Calculated properties

La2PtAl6Si4(10-11) surface (space group R-3m), film thickness 10.8 Å / r²SCAN / mean nearest-neighbour distance 2.562 angstrom / distance between the top and bottom atomic planes of the slab 9.950 angstrom / separation of the closest pair of atoms 2.393 angstrom